At the DD-PBE0 on HSE06 geometries level, La<sub>Hf</sub>-Ta<sub>Hf</sub> in polar orthorhombic hafnium dioxide (Pca2<sub>1</sub>, #29) (-3 charge state, S = 1/2, symmetry close to C1) (remark: the electron may be partly the host's own) shows a sum of Hf atomic spin populations of 0.17 electrons, a sum of La atomic spin populations of 0.00 electrons, a sum of O atomic spin populations of 0.27 electrons and a sum of Ta atomic spin populations of 0.56 electrons.
At the r2SCAN on HSE06 geometries level, Zn on Hf's site in HfZrO4 (Pc) (polar orthorhombic phase, Hf and Zr in alternate (001) planes, charge -1, spin 1/2, about C1 symmetry) (remark: this charge is never the stable one) shows a sum of Hf atomic spin populations of -0.01 electrons, a sum of O atomic spin populations of 1.03 electrons, a sum of Zn atomic spin populations of 0.00 electrons and a sum of Zr atomic spin populations of -0.02 electrons.